DFT results

r2SCAN with HSE06 band edges + a polaron self-interaction correction run on ZnSe, Hf_{Zn} center (remark: such peaks were too low in GaN) finished: emission peak if radiative (hole capture at charge +1) = 1.40 eV
r2SCAN with HSE06 band edges + a polaron self-interaction correction run on ferroelectric LiTaO3 (R3c), In on Ta's site (remark: such peaks were too low in GaN) finished: emission peak if radiative (electron capture at charge -1) = 2.55 eV
r2SCAN with HSE06 band edges + a polaron self-interaction correction run on GaN, K_{Ga} center (remark: such peaks were too low in GaN) finished: emission peak if radiative (electron capture at charge -1) = 0.81 eV
r2SCAN with HSE06 band edges run on B₄C (Cm, no. 8), H_{C} center, on the 2a site with 4 B neighbours at a mean 1.56 Å (remark: such peaks were too low in GaN; this method missed its lab check on levels) finished: emission peak if radiative (electron capture at charge 0) = 2.15 eV
r2SCAN with HSE06 band edges run on YAl₃N₄ (Cm, no. 8), Zn_{Y} center, an ordered alloy (remark: such peaks were too low in GaN; this method missed its lab check on levels) finished: emission peak if radiative (electron capture at charge 0) = 1.75 eV
r2SCAN with HSE06 band edges run on ferroelectric orthorhombic HfO₂, P_{Hf} center (remark: such peaks were too low in GaN; this method missed its lab check on levels) finished: emission peak if radiative (electron capture at charge 0) = 1.69 eV
r2SCAN with HSE06 band edges + a polaron self-interaction correction run on Al₇BN₈ (Cm, no. 8), Be_{B} center, an ordered alloy (remark: such peaks were too low in GaN; this method missed its lab check on levels) finished: emission peak if radiative (electron capture at charge 0) = 2.98 eV
r2SCAN with HSE06 band edges run on AlN, Crᵢ center (remark: a lower state may be missing; an unsure finite-size correction; such peaks were too low in GaN) finished: emission peak if radiative (hole capture at charge +1) = 2.15 eV
r2SCAN+rVV10 with HSE06 band edges run on 2H-MoS₂, Niᵢ center (remark: a lower state may be missing; such peaks were too low in GaN) finished: emission peak if radiative (electron capture at charge +1) = 1.27 eV
r2SCAN with HSE06 band edges run on cubic diamond (C), Arᵢ center (remark: the carriers may be the host's own; a lower state may be missing; such peaks were too low in GaN) finished: emission peak if radiative (electron capture at charge +1) = 3.55 eV
r2SCAN with HSE06 band edges run on polar orthorhombic ZrO₂, N_{O} center, on the 4a site with 3 Zr + 1 O neighbours at a mean 2.23 Å (remark: such peaks were too low in GaN; this method missed its lab check on levels) finished: emission peak if radiative (electron capture at charge 0) = 2.27 eV
r2SCAN with HSE06 band edges + a polaron self-interaction correction run on α-AlF₃ (R-3c, no. 167), Mg_{Al} center (remark: such peaks were too low in GaN; this method missed its lab check on levels) finished: emission peak if radiative (electron capture at charge 0) = 5.15 eV
r2SCAN with HSE06 band edges run on ordered Sc₀.₁₂₅Al₀.₈₇₅N (Cm, no. 8), Tiᵢ center, an ordered alloy (remark: a lower state may be missing; an unsure finite-size correction; such peaks were too low in GaN) finished: emission peak if radiative (electron capture at charge +3) = 2.23 eV
r2SCAN with HSE06 band edges run on corundum-type Ga₂O₃, Moᵢ center (remark: a lower state may be missing; an unsure finite-size correction; the guest may have taken a host atom's site; such peaks were too low in GaN) finished: emission peak if radiative (electron capture at charge +5) = 1.70 eV
r2SCAN+rVV10 with HSE06 band edges run on 2H-WS2 (P63/mmc), Ba on W's site (remark: not converged with the cell's size; such peaks were too low in GaN) finished: emission peak if radiative (electron capture at charge 0) = 1.02 eV
r2SCAN with HSE06 band edges run on YAG (Y₃Al₅O₁₂), As_{Y} center (remark: a charge may not be stable; such peaks were too low in GaN) finished: emission peak if radiative (electron capture at charge +1) = 3.38 eV
r2SCAN+rVV10 with HSE06 band edges run on hexagonal BN, Pdᵢ center (remark: a lower state may be missing; such peaks were too low in GaN) finished: emission peak if radiative (electron capture at charge +1) = 3.47 eV
r2SCAN with HSE06 band edges run on HfZrO4 (P-1), Bi on Hf's site, an ordered alloy (remark: such peaks were too low in GaN; this method missed its lab check on levels) finished: emission peak if radiative (electron capture at charge +1) = 2.47 eV
r2SCAN with HSE06 band edges run on Si, O_{Si} center (remark: a less sure level; such peaks were too low in GaN) finished: emission peak if radiative (hole capture at charge -1) = 0.72 eV
r2SCAN with HSE06 band edges run on tetragonal PbTiO3 (P4mm), interstitial C (remark: a lower state may be missing; such peaks were too low in GaN) finished: emission peak if radiative (hole capture at charge 0) = 0.81 eV
r2SCAN with HSE06 band edges run on MgO, Rh_{Mg} center (remark: such peaks were too low in GaN) finished: emission peak if radiative (hole capture at charge 0) = 2.36 eV
r2SCAN with HSE06 band edges run on β-Si₃N₄, Ir_{Si} center (remark: such peaks were too low in GaN) finished: emission peak if radiative (hole capture at charge -1) = 2.22 eV
r2SCAN+rVV10 with HSE06 band edges run on hexagonal CdS, C_{S} center (remark: such peaks were too low in GaN) finished: emission peak if radiative (hole capture at charge -1) = 0.74 eV
r2SCAN with HSE06 band edges run on ferroelectric SrBi₂Ta₂O₉, Sn_{Bi} center (remark: such peaks were too low in GaN; this method missed its lab check on levels) finished: emission peak if radiative (hole capture at charge -1) = 1.05 eV
r2SCAN with HSE06 band edges run on ZnInGaO₄ (R3m, no. 160), substitutional vanadium impurity at the gallium site (remark: such peaks were too low in GaN; this method missed its lab check on levels) finished: emission peak if radiative (hole capture at charge +1) = 0.92 eV
r2SCAN with HSE06 band edges run on zinc-blende AlAs (F-43m), interstitial Ni (remark: a lower state may be missing; such peaks were too low in GaN) finished: emission peak if radiative (electron capture at charge +1) = 1.29 eV
r2SCAN with HSE06 band edges run on sinoite (Si₂ON₂), Au_{Si} center (remark: such peaks were too low in GaN) finished: emission peak if radiative (hole capture at charge -2) = 2.69 eV
r2SCAN with HSE06 band edges run on zinc-blende Ge₀.₅Si₀.₅, Co_{Ge} center (remark: such peaks were too low in GaN; this method missed its lab check on levels) finished: emission peak if radiative (hole capture at charge -1) = 0.38 eV
r2SCAN+rVV10 with HSE06 band edges run on monoclinic As₂Se₃ (P2₁/c, no. 14), Sn_{As} center, on the 4e site with 3 Se neighbours at a mean 2.42 Å (remark: a charge may not be stable; such peaks were too low in GaN; this method missed its lab check on levels) finished: emission peak if radiative (electron capture at charge 0) = 0.79 eV
r2SCAN with HSE06 band edges run on hexagonal La2O3 (P-3m1), Ru on La's site (remark: such peaks were too low in GaN) finished: emission peak if radiative (electron capture at charge +2) = 2.08 eV
r2SCAN+rVV10 with HSE06 band edges run on zinc-blende CdTe (F-43m), vanadium (V, which isn't a vacancy) on Cd's site (remark: such peaks were too low in GaN; this method missed its lab check on levels) finished: emission peak if radiative (hole capture at charge 0) = 0.63 eV